We ran r²SCAN with HSE06 band edges on Nd on Ca's site in Sr2CaBN3 (P4/mmm) (remark: 4f levels left out) and found that its transition level above valence band (+1/0) is 1.70 eV and its transition level below conduction band (+1/0) is 0.00 eV. We ran r²SCAN with HSE06 band edges on Al_Mg in ordered Mg0.75Hg0.25S (P-43m) and found that its transition level above valence band (+1/0) is 2.93 eV and its transition level below conduction band (+1/0) is 0.04 eV. When Vac_F in perovskite KMgF3 is calculated with hybrid DFT (HSE06), the transition level above valence band (+1/0) is 7.04 eV, the transition level below conduction band (+1/0) is 2.57 eV, the transition level above valence band (0/-1) is 8.47 eV and the transition level below conduction band (0/-1) is 1.13 eV. When S vacancy in Mg4P6N12S (I-43m) is calculated with DD-RSH-CAM (remark: further charges may be stable), the transition level above valence band (-1/-2) is 6.86 eV and the transition level below conduction band (-1/-2) is 0.70 eV. We ran r²SCAN+rVV10 with HSE06 band edges on Vac_Ba in Ba2MgBi2 (Cmc2_1) (at (0, 0.03, 0), Wyckoff 4a) (remark: further charges may be stable) and found that its transition level above valence band (+2/-1) is 0.08 eV, its transition level below conduction band (+2/-1) is 0.88 eV, its transition level above valence band (-1/-2) is 0.08 eV and its transition level below conduction band (-1/-2) is 0.87 eV. We ran hybrid DFT (HSE06) on N on O's site in C7H7LiO4 (P21/c) (site 4e at 0.24 0.05 0.25) and found that its transition level above valence band (+1/0) is 0.58 eV, its transition level below conduction band (+1/0) is 3.69 eV, its transition level above valence band (0/-1) is 2.16 eV and its transition level below conduction band (0/-1) is 2.11 eV. We ran hybrid DFT (HSE06) on the La_Zr-F_i associate in monoclinic ZrO2 (P2_1/c) (remark: the host may rearrange around La_Zr–F_i(0)) and found that its transition level above valence band (0/-2) is 1.98 eV and its transition level below conduction band (0/-2) is 3.22 eV. When Vac_Ca in K2Ca6Si4O15 (P2/c) (2e site (0, 0.7, 0.25)) is calculated with hybrid DFT (HSE06) (remark: further charges may be stable), the transition level above valence band (0/-1) is 1.00 eV, the transition level below conduction band (0/-1) is 5.65 eV, the transition level above valence band (-1/-2) is 1.10 eV and the transition level below conduction band (-1/-2) is 5.56 eV.